{"formula": "Pca2_1 HfO2 (001) slab in vacuum (6 cation layers)", "case": "polar axis: c, cell area: 26 Å², HCl uptake: 2 per face per cell, face labels: as-cut polarization", "xc": "r2SCAN on r2SCAN+rVV10 geometries", "remark": "not checked against measurements; the film left that phase as it relaxed, and what it became depends on the search", "surface excess energy per unit area relative to the parent crystal and gaseous HCl at 0 K, averaged over both sides [J/m²]": -0.106, "E_rel w.r.t. monoclinic P21/c bulk and HCl(g) at 0 K [meV per cation]": 32.9}
{"formula": "a free-standing (111) film of 5 cation layers cut from non-polar orthorhombic (Pbcn) Hf0.5Zr0.5O2", "case": "indexed on a 4.9 × 5.7 × 5.2 Å cell, Hf and Zr in alternate planes, in-plane lattice relaxed, with areas as cut, bare", "xc": "r2SCAN on r2SCAN+rVV10 geometries", "remark": "not checked against measurements; the film left that phase as it relaxed, and what it became depends on the search", "slab energy in excess of the bulk crystal divided by the total area of both surfaces [J/m²]": 0.851, "energy with respect to the bulk monoclinic (P21/c) phase [meV per cation]": 364.2, "size of the vacuum-level shift from one face to the other [eV]": 0.01}
{"formula": "a free-standing (110) film of 12 cation layers cut from rock salt (Fm-3m) GaN", "case": "bare", "xc": "PBEsol on r2SCAN+rVV10 geometries", "remark": "not checked against measurements; the film's outer layers changed phase; it may have no barrier to the lower form; only metastable", "slab energy in excess of the bulk crystal divided by the total area of both surfaces [J/m²]": 1.361}
{"formula": "Pca2_1 ZrO2 (101) slab in vacuum (8 cation layers)", "case": "P ∥ c, 3 × (O → NH) per face, 37 Å² cell", "xc": "r2SCAN+rVV10", "remark": "not checked against measurements; includes the effect of the field from its faces' net charge; it may have no barrier to the lower form; only metastable", "surface excess energy per unit area, averaged over the top and bottom surfaces and referenced to the crystal and free NH3 and H2O at 0 K [J/m²]": 3.397, "excess energy over the bulk monoclinic (P21/c) polymorph and free NH3 and H2O molecules at 0 K [meV per cation]": 1017.6, "E − E_min (E_min: lowest energy found for this film) [meV per cation]": 54}